Computed values

Task: estimate the AM05 result for the (10-10) face of CuMgP (space group P6_3mc) (10.2 Å film).
Answer: workfunction 4.11 eV

Q: What does WC give for a Te_S center (site 2 of 2) in HgCdS2 (space group Pmc2_1) (1 in 16) (remark: doubtful: it includes the strain energy of another functional's geometry)?
A: The substitution energy E_sub is 0.50 eV.

Q: What does DFT (r2SCAN) give for an Al_Zn center (site 1 of 2) in Zn4CdMgO6 (space group P3) (1 in 12)?
A: The calculated largest spacing between adjacent energy levels near the Fermi level is 1.417 eV and the calculated HOMO-LUMO gap is 0.000 eV.

Q: What does SG4 give for a Cd_Sc center (site 2 of 2) in BiSc2SbTe6 (space group P1) (1 in 6) (remark: doubtful: it includes the strain energy of another functional's geometry)?
A: The substitution energy E_sub is 2.89 eV.

Task: estimate the DFT (PBEsol) result for Ba substituting for Sr in Sr2AgCu3Sb4 (space group C222) (1 in 6).
Answer: density of electronic states g(E) within roughly 0.4 eV on either side of the Fermi level 0.315 states/eV per atom

Q: What does DFT (PBEsol) give for a (110) film of AgBSe2 (about 8 Å thick (on the ordered crystal's own axes))?
A: The ionization potential (IP) is 5.35 eV.

Task: estimate the vdW-DF2 result for a neutral S-on-Se antisite in MoVS3Se (space group Pmm2) (24-atom cell, from the pure elements) (remark: doubtful: it includes the strain energy of another functional's geometry).
Answer: defect formation enthalpy ΔH_f -0.98 eV

Task: estimate the TASK result for the (001) surface of AcBr2I (space group Cmcm) (9.5 Å film).
Answer: calculated direct band gap 4.954 eV

Q: What does BLYP give for Rh3Pd (space group P4/mmm) (remark: doubtful: it includes the strain energy of another functional's geometry)?
A: The E_form is 0.11 eV per atom.

Q: What does MS-PBEl give for the (110) surface of TaPdZn2 (space group P4/mmm) (10.1 Å film)?
A: The workfunction is 4.40 eV.

Task: estimate the HISS result for a (100) film of AgCu4Al2 (about 8 Å thick (on the ordered crystal's own axes), with Ni for the outermost Ag).
Answer: calculated bandgap 0.00 eV

Q: What does hybrid DFT (HSE06) give for the (001) face of GaCsSe2 (space group C2/c) (11.3 Å film)?
A: The ionization potential (IP) is 5.66 eV.